First-principles data

[r2SCAN+rVV10] KInAl2Se4 in I422: D_calc = 4.29 g cm⁻³, cohesive energy = 3.77 eV per atom
[DFT-PBE] ILu3O4 in Cmcm: D_calc = 9.36 g cm⁻³, cohesive energy = 6.33 eV per atom
[DFT-r2SCAN] CCo2Nb4 in Fd-3m: D_calc = 8.35 g cm⁻³, decomposition energy ΔE_d (compound minus competing phases) = 25 meV per atom, cohesive energy = 6.41 eV per atom, DOS(E_F) = 0.72 per eV per atom
[r2SCAN+U] LiO5V2 in C2/m: D_calc = 3.09 g cm⁻³, decomposition energy ΔE_d (compound minus competing phases) = 166 meV per atom
[DFT-r2SCAN] cubic Laves phase Co2Lu in Fd-3m: D_calc = 11.09 g cm⁻³, decomposition energy ΔE_d (compound minus competing phases) = -26 meV per atom, cohesive energy = 4.79 eV per atom, DOS(E_F) = 1.10 per eV per atom
[DFT-r2SCAN] W4CoB3 in I4/mcm: D_calc = 15.58 g cm⁻³, decomposition energy ΔE_d (compound minus competing phases) = 48 meV per atom, cohesive energy = 7.22 eV per atom, DOS(E_F) = 0.36 per eV per atom
[r2SCAN+U+rVV10] HMnO2 in Cc: D_calc = 3.96 g cm⁻³; vs lab value: HMnO2 (manganite, P21/c): density 4.33 g/cm³ (single crystal)
[DFT-r2SCAN] spinel CaCr2O4: D_calc = 4.23 g cm⁻³, cohesive energy = 5.57 eV per atom; vs lab value: CaCr2O4 (phase not stated): density 4.8 g/cm³ (pycnometry)
[DFT-PBE] Ga2Sc in Imma: D_calc = 5.62 g cm⁻³, decomposition energy ΔE_d (compound minus competing phases) = 3 meV per atom, cohesive energy = 3.69 eV per atom, DOS(E_F) = 0.59 per eV per atom
[DFT-r2SCAN] BaPtS in P213: D_calc = 8.45 g cm⁻³, decomposition energy ΔE_d (compound minus competing phases) = 358 meV per atom, cohesive energy = 4.80 eV per atom
[r2SCAN+rVV10] LaOI in P4/nmm: D_calc = 5.94 g cm⁻³, cohesive energy = 5.95 eV per atom
[r2SCAN+rVV10] AlInP2 in I-42d: D_calc = 3.72 g cm⁻³, cohesive energy = 3.91 eV per atom
[r2SCAN+rVV10] AgCs4I3 in Pm-3m: D_calc = 3.80 g cm⁻³, cohesive energy = 2.59 eV per atom
[DFT-PBE] MgMo2O7 in P42/m: D_calc = 1.50 g cm⁻³, decomposition energy ΔE_d (compound minus competing phases) = 61 meV per atom, cohesive energy = 5.73 eV per atom
[DFT-r2SCAN] CaLuO13Si3Y3 in P63: D_calc = 5.04 g cm⁻³, decomposition energy ΔE_d (compound minus competing phases) = 3 meV per atom, cohesive energy = 6.89 eV per atom
[DFT-r2SCAN] CaCd2PtSr4 in Fmmm: D_calc = 4.81 g cm⁻³, decomposition energy ΔE_d (compound minus competing phases) = 29 meV per atom, cohesive energy = 2.58 eV per atom, DOS(E_F) = 0.70 per eV per atom